* C56H62Ge2 (space group P-1, #2): HSE06+D3(BJ) theoretical band gap 1.89 eV
* LiVPtHg (space group F-43m, #216): DFT-PBEsol lowest optical phonon at the zone centre (negative if imaginary) 151.3 cm⁻¹